DD-PBE0 on HSE06 geometries gives a Sc(Si) center in diamond cubic silicon (spin-1/2 center with charge 0, near-Cs symmetry) (remark: sensitive to the k-mesh) a sum of Sc atomic spin populations of 0.18 electrons and a sum of Si atomic spin populations of 0.82 electrons.